formula, system, functional, r(Se-H) (center to ligand) [Å], d(Se–N) [Å], H–Se–N valence angle [degrees]
gaseous SeH(NEt2), name: (diethylamido)hydridoselenium, ωB97X-D3(BJ), 1.485, 1.838, 98